Calculated properties

r2SCAN+rVV10 gives a gain peak (mostly the Si-H stretch of SiH bonded to four Si) in the infrared difference spectrum (after less before, reacting groups only, field normal to the surface, 20 cm-1 line width) of the step Si2H6(g) → Si2H5* + H* (at an adatom and the nearest rest atom (bare Si and bare Si)) on clean Si(111)-2×2 with adatoms (in-plane cell area of 1.5 nm²) (remark: not checked against measurements; this method's intensities are noisy on Si and Ge, and weak ones by twofold or more; the product may have lower forms) a height-matched single-line IR intensity gained per simulation cell of 47 km/mol.